Formula & Space group & Case & Theory & Remark & Result \\
\hline
Ca2RhPt3Si4 & C222 & Hf substituting for Ca, 1 in 6 & DFT-r2SCAN & - & density of states N(E) averaged over approximately E$_{F}$ ± 0.4 eV 0.368 states/eV per atom \\
L21 CrCo$_{2}$In & - & thallium replacing indium, on 1 of 8 sublattice sites & PBEsol+DMFT & - & largest screened d-shell local moment in the paramagnetic phase 3.096 μB; max. d-shell μ$_{inst}$ 3.448 μB \\
Zr$_{6}$BiSb & Pm$\bar{3}$ & neutral bismuth self-interstitial, relative to the pure elements, supercell of 32 atoms & DFT-HSE06 & doubtful: it includes the strain energy of another functional's geometry & defect formation energy 2.13 eV \\
Ni$_{16}$CrIn$_{15}$ & Fm$\bar{3}$m & - & DFT-r2SCAN & - & density of states N(E) averaged over approximately E$_{F}$ ± 0.4 eV 0.483 states/eV per atom; spin polarization P close to the Fermi level -3.59 %; largest local spin magnetic moment μ$_{spin}$ 3.581 μB \\
V$_{4}$Pd & Fmmm & (100) slab, t$_{film}$ = 10.7 Å & DFT-PBEsol & - & work function 4.06 eV \\
BaMnAs$_{2}$O$_{8}$ & C2/m & - & r2SCAN+rVV10 & not the ground state & E$_{form}$ -1.99 eV/atom \\
Rh$_{3}$Pt$_{5}$ & C2 & neutral missing rhodium atom (next to 8 Pt and 4 Rh), Rh-rich limit, 32-atom supercell & DFT-HSE06 & doubtful: it includes the strain energy of another functional's geometry & defect formation energy 0.86 eV \\
Pt$_{2}$PdB & Cmcm & (100) slab, t$_{film}$ = 6.7 Å & HSE12s & - & work function 5.14 eV \\
ZnSi$_{2}$O$_{5}$ & Cmcm & (001) slab, t$_{film}$ = 4.9 Å & rigid-ion Morse (force field) & - & surface energy 1.11 J m-2 \\
Ti$_{4}$NiZn & P4/mmm & (110) slab, t$_{film}$ = 8.4 Å & WC & - & density of states N(E) averaged over approximately E$_{F}$ ± 0.2 eV 1.029 states/eV per atom; spin polarization P close to the Fermi level 7.27 %; largest local spin magnetic moment μ$_{spin}$ 1.116 μB \\
Mn$_{5}$BGe$_{3}$ & P6$_{3}$/mcm & neutral antisite boron on the manganese sublattice (8-fold site), periodic cell with 36 atoms & DFT-r2SCAN & - & mean radial displacement of the defect's first coordination shell (positive outward) -0.081 Å; maximum host-atom displacement 0.386 Å \\
1T-zirconium(IV) telluride & - & - & rev-vdW-DF2 & - & density of states N(E) averaged over approximately E$_{F}$ ± 0.4 eV 0.340 states/eV per atom \\
HgPbO$_{3}$ & R$\bar{3}$ & - & DFT-r2SCAN & - & unit cell dimension a 5.782 Å; unit cell dimension c 15.04 Å; mass density 10.43 g/cm3; mean NN distance 2.182 Å; shortest interatomic distance 2.162 Å \\
TiPt4Ni3Si8 & Pm & - & DFT (LDA) & - & density of states N(E) averaged over approximately E$_{F}$ ± 0.4 eV 0.429 states/eV per atom \\
MgCu$_{2}$SiS$_{4}$ & Pmn2$_{1}$ & silver replacing magnesium, on 1 of 4 sublattice sites & DFT-r2SCAN & - & energy of substitution 2.95 eV \\
Ta$_{4}$Co$_{5}$ & I4/mmm & (100) slab, t$_{film}$ = 12.0 Å & DFT-PBEsol & - & mean NN distance 2.476 Å; film thickness (nucleus to nucleus) 11.02 Å; shortest interatomic distance 2.436 Å \\